First-principles data

[PBE0-D3(BJ)/SMD//B3LYP-D4] OH⁻-induced splitting of the Si–N bond of the water-solvated silicon nitride cluster Si(NH2)F2-NH2, 1 M etchant, 3 more waters treated explicitly, associative channel (remark: this method missed its lab check): Gibbs energy of the product complex relative to the separated reactants (25 °C) = -72.1 kJ/mol
[r²SCAN+rVV10] cubic HfO2 (111) slab model (space group P-43m, 5 cation layers, no substrate), in-plane lattice relaxed, with areas as cut, bare, held to its symmetry (remark: not checked against measurements; keeps its phase only while its symmetry is held): spacing between cation layers 1 and 2 (counted from the face with the higher vacuum level) = 3.000 Å, spacing between cation layers 2 and 3 (counted from the face with the higher vacuum level) = 3.067 Å, spacing between cation layers 3 and 4 (counted from the face with the higher vacuum level) = 3.076 Å, spacing between cation layers 4 and 5 (counted from the face with the higher vacuum level) = 3.070 Å
[ωB97X-D3(BJ)] gaseous Hf(NCO)2⁺, doublet, cation of: bis(isocyanato)hafnium: Hf-N distance (center to ligand) = 1.938 Å, N-Hf-N angle = 113 degrees
[a collision-limit estimate on PBE0-D3(BJ)] gas-phase reaction Y(dmp)3 → Y(dmp)2 + dmp, dmp: 3-dimethylaminopropyl (remark: not checked against measurements; the functionals disagree widely): log10 of an upper bound on the high-pressure rate constant in s⁻¹ (200 °C) = -13.3, log10 of an upper bound on the high-pressure rate constant in s⁻¹ (300 °C) = -7.2, log10 of an upper bound on the high-pressure rate constant in s⁻¹ (400 °C) = -2.9
[DFT-r2SCAN] hexagonal MoP (space group P-6m2, no. 187), freestanding (10-10) thin film (t = 1.12 nm), thickness: 8 atomic layers, non-equivalent faces, top termination: P, top-side adsorbate: Cl (ordered, 9.7 atoms/nm²), T = 300 K, J ∥ [1-210] (remark: not checked against measurements; the adsorbed atoms are so close that they probably repel and overlap): ballistic conductance per width (Fermi level shifted by -0.2 eV) = 8.38 G₀/nm, ballistic conductance per width (Fermi level shifted by -0.1 eV) = 7.79 G₀/nm, ballistic conductance per width (Fermi level shifted by +0.1 eV) = 7.60 G₀/nm, ballistic conductance per width (Fermi level shifted by +0.2 eV) = 7.77 G₀/nm
[DFT-HSE06] V_O near the HfO2/Si(001) interface, 5.2 Å deep in a-HfO2 on the lower Si(001) face, interface 2, 3 Hf neighbours (remark: one site in one model; one charge is only metastable; the glass itself may hold the carrier; the defect moves or rebonds away from this site; a nearby site is lower; a lower structure may be missing; this method missed its lab check; includes rebonding): mass-weighted displacement ΔQ between the charge states (+2/0) = 22.3 amu^½ Å
[DFT-r2SCAN] cubic RuSi (space group Pm-3m, no. 221), unsupported Ø 0.43 nm nanowire with [111] axial orientation, made, 6 atoms per unit cell, composition Ru3Si3 (remark: magnetic here, unlike the bulk, perhaps spuriously): largest atomic magnetic moment = 0.60 μB, lowest atomic magnetic moment (negative if opposed to the largest) = -0.04 μB, net sum of the atomic magnetic moments (per 6-atom cell) = 1.68 μB
[binary-encounter-Bethe (BEB) theory on Hartree-Fock orbitals with an ωB97M-V threshold] gaseous SnCl(OH)3, name: chlorotrihydroxotin (remark: not checked against measurements): total electron-impact ionization cross section at 100 eV = 10.9 Å², total electron-impact ionization cross section at 200 eV = 9.05 Å², total electron-impact ionization cross section at 500 eV = 5.48 Å², total electron-impact ionization cross section at 1000 eV = 3.37 Å²
[HSE06 ΔSCF on r²SCAN+rVV10 geometries] Si3N4(0001) (β phase, NH2: 6.0 nm⁻², NH: 6.0 nm⁻²), C atom (bonded to 3 H and Al) of intact adsorbed AlMeCl2, θ = 0.67 nm⁻² (remark: its lab check passed, but had no case like this): core-level C 1s binding energy (from the vacuum level of the adsorbate-free surface, calibrated to one measured line) = 287.45 eV
[r²SCAN+rVV10//rev-vdW-DF2] MoO2Br2 adsorbed on Mo(110) precovered with 8.0 O per nm², 1.12 nm² cell (remark: the same calculation in rev-vdW-DF2 missed its lab check on clean surfaces; the layer rearranges into a higher form than its reference, and a lower one may exist; it may split as it lands): adsorption energy (negative if bound) = -4.36 eV, change in adsorption energy from the clean surface (positive if weaker) = 1.68 eV
[r²SCAN ΔSCF on r²SCAN+rVV10 geometries] p(2×2) asymmetric-dimer reconstruction of clean Si(100), surface Si atom (bonded to 3 Si, and to O of the adsorbate; 0.3 Å below the adsorbate-free surface's top heavy atom) beside reacted WOCl4 (split into Cl2OW (on Si) and 2 × Cl (on Si)), θ = 0.85 nm⁻² (remark: its lab check passed, but had no case like this; other products may be lower): core-level Si 2p3/2 binding energy (from the vacuum level of the adsorbate-free surface, calibrated to one measured line) = 105.50 eV, core-level Si 2p3/2 binding-energy shift (relative to the substrate's own line) = 1.25 eV, initial-state part of the Si 2p3/2 shift (relative to the substrate's own line) = 1.03 eV, final-state (screening) part of the Si 2p3/2 shift (relative to the substrate's own line) = 0.22 eV
[TASK] vacant O site near the boundary between Al2O3 and Al0.25Ga0.75N(0001), interface 2, Al0.25Ga0.75N (000-1) (N face)/amorphous Al2O3, d = 1.1 Å into the Al2O3 (remark: one site in one model; a metastable level in HSE06; the glass itself may hold the carrier; the defect moves or rebonds away from this site; the same calculation in HSE06 missed its lab check): transition level above valence band of Al0.25Ga0.75N (+1/0) = 0.97 eV
[optB88-vdW on rev-vdW-DF2 geometries] pristine Ag(111), ordered monolayer of the phosphonic acid C12H27O3P (R-PO(OH)2 → RPO3H* + ½ H2, R = dodecyl), 4.63 molecules/nm², 1 per cell (remark: not checked against measurements): reaction energy per molecule (from the uncoated surface and the gas, negative if favourable) = -2.54 eV
[ωB97X-D3(BJ)] gaseous Rh(CO)3(NO), name: tricarbonyl(nitrosyl)rhodium: zero-point energy = 0.855 eV
[ωB97X-D3(BJ)] gaseous B(vinyl)⁻, doublet, anion of: vinylboron: zero-point energy = 1.079 eV, lowest harmonic wavenumber = 278 cm-1, highest harmonic wavenumber = 3202 cm-1
[ωB97M-V//ωB97X-D3(BJ)] gas-phase dissociation In(tBu)2⁺ → In(tBu) + tBu⁺ (remark: not checked against measurements): dissociation energy at 0 K = 1.80 eV